Simulation summary

[r2SCAN] CdMg4S5 in I-4m2, No. 119, at 600 kelvin: lattice contribution to the thermal conductivity along a within one grain of size 100 nm = 5.1 W/m-K, lattice contribution to the thermal conductivity along b within one grain of size 100 nm = 5.1 W/m-K, phonon thermal conductivity in the c direction inside one 100 nm grain = 1.2 W/m-K